DFT results

[PET-OMAD-S (machine-learned potential)] Ga3B2P5 in R3m, No. 160: energy of formation = -0.19 eV/atom
[PBEsol+D3(BJ)] PbSnP2 in R3m, No. 160 (remark: doubtful: it includes the strain energy of another functional's geometry): energy of formation = 0.19 eV/atom
[DFT-LDA] Ca2H3NO6 in P-62m (remark: doubtful: it includes the strain energy of another functional's geometry): energy of formation = -1.90 eV/atom
[LAK] PtAgCu2 in C2/m (remark: doubtful: it includes the strain energy of another functional's geometry): energy of formation = 0.03 eV/atom
[r²SCAN] ordered Mg0.25Cd0.75O in P3m1, No. 156: energy of formation = -1.58 eV/atom
[DFT-LDA] InGaSeTe in Cm, No. 8 (remark: doubtful: it includes the strain energy of another functional's geometry): energy of formation = -0.39 eV/atom
[GGA-PBE] Pb2ZrNbO6 in P4/mmm, No. 123, started as P4/mmm (remark: doubtful: it includes the strain energy of another functional's geometry): energy of formation = -2.20 eV/atom
[r²SCAN] ordered NiGe0.5Si0.5 in P4/mmm, No. 123 (remark: doubtful: it includes the strain energy of another functional's geometry): energy of formation = -0.13 eV/atom
[PBE+D3(BJ)] Ta2Se in P4/nmm, No. 129: energy of formation = -0.46 eV/atom
[DFT-LDA] ordered W0.25Mo0.75Te2 in Pmm2, No. 25 (remark: doubtful: it includes the strain energy of another functional's geometry): energy of formation = -0.13 eV/atom
[SCAN] BaSrHfTiO6 in F-43m, No. 216: energy of formation = -3.63 eV/atom
[DFT-LDA] ZrMoS4 in P-6m2, No. 187: energy of formation = -1.20 eV/atom
[DFT-LDA] MoReSe4 in P-6m2, No. 187 (remark: doubtful: it includes the strain energy of another functional's geometry): energy of formation = -0.42 eV/atom
[GGA-PBE] ordered Zr0.5Ti0.5S2 in P-4m2, No. 115: energy of formation = -1.12 eV/atom
[GGA-PBE] Mg2Hf3O8 in P63mc, No. 186: energy of formation = -3.22 eV/atom
[GGA-PBE] GeSiC2 in Pmm2 (remark: doubtful: it includes the strain energy of another functional's geometry): energy of formation = 0.66 eV/atom